Calculated properties

With LDA, we obtain for the (010) surface of Zr3GaO (Cmcm) a work function of 3.77 eV.
With r2SCAN+rVV10, we obtain for a (110)-oriented tetragonal AcC₂ surface (I4/mmm, #139) a work function of 1.85 eV.
Calculations on a (101)-oriented monoclinic Sc₅O₇ surface (C2/m, #12) with r²SCAN yield a work function of 2.69 eV.
Calculations on a (102)-oriented orthorhombic Ho₂PSe surface (Pmmn, #59) with r²SCAN yield a work function of 2.78 eV.
With r²SCAN, we obtain for a (100)-oriented tetragonal Ca₄Hg₃Sb surface (I4/mmm, #139) a work function of 3.19 eV.
With r²SCAN, we obtain for a (21-37)-oriented rhombohedral PtCu₆ surface (R-3m, #166) a work function of 4.80 eV.
With GGA-PBEsol, we obtain for the (110) surface of Mo2IrB2 (Pnnm) a work function of 4.57 eV.
With r²SCAN, we obtain for the (001) surface of Ag5Al4 (P-1) a work function of 4.44 eV.
Calculations on a (130)-oriented orthorhombic Hf₃SnN surface (Cmcm, #63) with r²SCAN yield a work function of 3.97 eV.
Calculations on the (151) surface of NbIr5 (Cmmm) with r²SCAN yield a work function of 4.98 eV.
With r²SCAN, we obtain for the (100) surface of La3SiCl3 (I4132) a work function of 2.44 eV.
Calculations on a (111)-oriented cubic Sc₂RhGa surface (Fm-3m, #225) with r2SCAN+rVV10 yield a work function of 3.77 eV.
Calculations on a (311)-oriented cubic Hf₂ReCu surface (Fm-3m, #225) with r²SCAN yield a work function of 3.52 eV.
Calculations on the (001) surface of Lu3Pd2Ga9 (Immm) with r²SCAN yield a work function of 3.76 eV.
With r²SCAN, we obtain for a (02-21)-oriented rhombohedral Zr₂CoAl₃ surface (R-3m, #166) a work function of 4.00 eV.
With r2SCAN+rVV10, we obtain for the (103) surface of LiRhGe4 (I4/mcm) a work function of 3.99 eV.
With r²SCAN, we obtain for a (10-1)-oriented monoclinic PtSnO₄ surface (P2/m, #10) a work function of 6.25 eV.
Calculations on the (112) surface of Nb4CoSi (P4/mcc) (no spin) with r²SCAN yield a work function of 4.14 eV.
Calculations on a (100)-oriented orthorhombic NbGaGe surface (Fdd2, #43) with r²SCAN yield a work function of 3.81 eV.
With r²SCAN, we obtain for a (116)-oriented tetragonal PrCo₂Ge₂ surface (I4/mmm, #139) a work function of 3.91 eV.
Calculations on a (132)-oriented orthorhombic Mn₅Co₆Al surface (Cmmm, #65) with r²SCAN yield a work function of 4.45 eV.
With r²SCAN, we obtain for a (10-12)-oriented hexagonal Zr₅Sb₃ surface (P6₃/mcm, #193) a work function of 3.85 eV.
Calculations on a (10-13)-oriented trigonal EuZn₂Sb₂ surface (P-3m1, #164) with r2SCAN+rVV10 yield a work function of 4.21 eV.
With r²SCAN, we obtain for the (10-11) surface of Hf6InN (R-3) a work function of 3.77 eV.